First-principles data

Within r²SCAN, V3Ru5 (No. 55) is found to have a 3d orbital population per V atom (occupied states) of 3.8, a vanadium 3d band centre (filled states only, Fermi level at zero) of -2.67 eV, a 4d orbital population per Ru atom (occupied states) of 7.3 and a ruthenium 4d band centre (filled states only, Fermi level at zero) of -3.09 eV.
Within r²SCAN, Sc3ZnO (No. 12) is found to have a L* (CIELAB colour) of 76, an a* of 0.00, a CIELAB b* of 8 and a C*_ab of 8.
Within HSE, As2Te3O11 (No. 2) is found to have a calculated minimum direct band gap of 4.67 eV, a calculated band-gap energy (incl. SOC) of 4.59 eV and a calculated minimum vertical band gap in the presence of SOC of 4.62 eV.
Within r²SCAN, Ti2Fe2Zn (No. 71) is found to have an average partial charge on titanium by Bader partitioning of 1.23 e, an average partial charge on iron by Bader partitioning of -1.01 e and an average partial charge on zinc by Bader partitioning of -0.43 e.
Fr3(B12H12)Br (No. 166) was studied in r²SCAN, where its V_zz at the Fr nucleus equals -12.5 ×10²¹ V/m², its quadrupole asymmetry parameter for francium equals 0.13, its V_zz at the Br nucleus equals -0.73 ×10²¹ V/m², its quadrupole asymmetry parameter for bromine equals 0.00, its absolute value of the nuclear quadrupole coupling constant of bromine equals 5.42 MHz and its maximum bromine nuclear quadrupole resonance (NQR) frequency equals 2.71 MHz.
Dy3CoGaSe7 (No. 173) was studied in r2SCAN shifted to the HSE06 gap, where its ordinary refractive index at 589 nm equals 2.83 and its real part of the refractive index for E ∥ c at 589 nm equals 2.99.
Within r²SCAN, Rb4TlLa3O8 (R-3m) is found to have a V/N of 19.1 Å^3/atom.
SrZnOSe (No. 62) was studied in HSE, where its calculated minimum direct band gap equals 3.19 eV and its calculated band-gap energy (incl. SOC) equals 3.14 eV.